Computed values

- gas-phase oxidative addition IrCp + CH4 → IrH(CH3)Cp: ωB97M-V//ωB97X-D3(BJ) (remark: this method missed its lab check on transition metals' reaction enthalpies; strong spin-orbit coupling is left out) ΔH_r(T = 298 K) -206.1 kJ/mol, Gibbs free energy of reaction at 100 °C and 1 bar -148.9 kJ/mol, Gibbs free energy of reaction at 200 °C and 1 bar -133.7 kJ/mol, Gibbs free energy of reaction at 300 °C and 1 bar -118.7 kJ/mol, Gibbs free energy of reaction at 400 °C and 1 bar -104.1 kJ/mol
- gas-phase abstraction Ru(cod)(CO)3 + H → Ru(cyclo[CH2CH2CHCHCH2CHCHCH])(CO)3 + H2, cod: 1,5-cyclooctadiene: PBE0-D3(BJ)//ωB97X-D3(BJ) (remark: the same calculation in ωB97M-V missed its lab check on transition metals' reaction enthalpies) ΔH_r(T = 298 K) -72.2 kJ/mol